DFT results

At the DFT (LDA) level, CsCl-type iron monosilicide shows a volume of 10.0 Å³/atom.
According to DFT (r2SCAN), Ag7Ga in Pmmm has an energy of formation of 0.00 eV/atom.
At the BEEF-vdW level, ordered In0.75Ga0.25P0.25As0.75 in Cm (-1% biaxial strain in the (001) plane) shows an energy relative to the unstrained cell of 1.626 meV/atom and a mean in-plane stress, positive in tension of -0.927 GPa.
According to hybrid DFT (HSE06), ditantalum pentoxide in C2/m (+2.4% uniaxial strain along [001], other dimensions held) has a mean distance to the nearest neighbour of 1.875 Å, a shortest distance from Ta to its first shell of neighbours of 1.851 Å and a longest distance from Ta to its first shell of neighbours of 2.071 Å.